{"formula": "HgZn2SeTe2", "sg": "Imm2", "case": "+1% uniaxial strain along [010]", "xc": "r2SCAN", "lowest optical phonon at the zone centre (negative if imaginary) [cm⁻¹]": 27.00}
{"formula": "Bi2Sb4O8Se", "sg": "P-1", "case": "on the lattice of Bi2Sb4O8S", "xc": "r2SCAN", "remark": "without LO-TO splitting", "highest zone-center phonon frequency [cm⁻¹]": 693}
{"formula": "ordered Mg0.2Cd0.4Zn0.4O", "sg": "R3m", "case": "-2% biaxial strain in the (10-10) plane", "xc": "r²SCAN+rVV10", "computed smallest direct gap [eV]": 0.607}
{"formula": "HfSiO4", "sg": "P4/nbm", "xc": "r2SCAN", "density [g/cm³]": 7.792, "mean distance to the nearest neighbour [Å]": 1.749, "lattice constant a [Å]": 5.064, "lattice constant c [Å]": 4.498, "mean distance from the Hf site to its 6 nearest neighbours [Å]": 2.196, "experiment": "HfSiO4 (hafnon, zircon type, I41/amd): density = 7 g/cm³"}